DFT results

## GaBe2CuTe4 (#82)
r2SCAN+rVV10 results
volume per atom: 24.5 Å³/atom

## Ru6Ca4O19 (100) surface (#197)
DFT (r2SCAN) results
VBM depth below vacuum: 5.57 eV

## ScAsS (#64)
hybrid DFT (HSE06) results
computed band-gap energy: 0.00 eV

## La2MgPdO6 (P21/c)
DFT (r2SCAN) results
net magnetic moment μ: 0.00 μB per atom

## Hg10CuGdSe4S8 (110) surface (#1)
r2SCAN+rVV10 results
γ_surf: 0.42 J m⁻²

## Ga2Fe (#123)
DFT (r2SCAN) results
net magnetic moment μ: 0.00 μB per atom

## Pb6YLa (#225)
DFT (r2SCAN) results
net magnetic moment μ: 0.00 μB per atom

## Os3CaNa4O12 (#143)
DFT (r2SCAN) results
net magnetic moment μ: 0.00 μB per atom